DFT results

compound  space group  case  functional  theoretical direct band gap [eV]
ordered LiTa$_{0.5}$Nb$_{0.5}$O$_3$  R3, #146  -  r2SCAN meta-GGA  3.942
ordered Sn$_{0.125}$Si$_{0.875}$  P$\bar{4}$3m, #215  -  HSE06@PBE  0.715
ordered Ge$_{0.25}$Si$_{0.75}$O$_2$  C2/m, #12  under 2 GPa pressure  HSE06@PBE  6.017
LaSnAlTiO$_6$  F$\bar{4}$3m, #216  -  AM05  2.158